First-principles data

Task: estimate the HSE06 result for O vacancy with added F near the amorphous Al2O3/amorphous SiO2 interface (distance from interface 1 into the amorphous Al2O3: 5.2 Å) (remark: one site in one model; a metastable level; the glass itself may hold the carrier; this method missed its lab check).
Answer: Fermi level above the amorphous Al2O3 VBM at which charge states 0 and -1 have equal formation energy 4.50 eV